Calculated properties

According to DFT (r2SCAN), Co4FeZn2 (space group Cmmm, No. 65) has a volume-specific absorption cross-section σ_abs/V of a small sphere in H₂O (400–700 nm) of 17 μm²/μm³ and a volume-specific absorption cross-section σ_abs/V of a small sphere in H₂O (700–1350 nm) of 4.3 μm²/μm³.
According to hybrid DFT (HSE06), Li3Sc3RhO8 (space group R-3m) has a maximum absolute site-projected moment within Rh spheres of 0.62 μ_B.
According to DFT (r2SCAN), Nd3O12Sb5 (space group I-43m, No. 217) has a number of 5d electrons per neodymium atom in filled states of 1.2, a VBM-referenced center of mass of the occupied Nd 5d partial DOS of -3.17 eV, a number of 5s electrons per antimony atom in filled states of 1.5, a VBM-referenced center of mass of the occupied Sb 5s partial DOS of -6.03 eV, a number of 5p electrons per antimony atom in filled states of 1.6 and a VBM-referenced center of mass of the occupied Sb 5p partial DOS of -3.22 eV.
According to DFT (r2SCAN), Ba2Ca (space group I4/mmm) has a volume per atom of 59.1 Å³ per atom.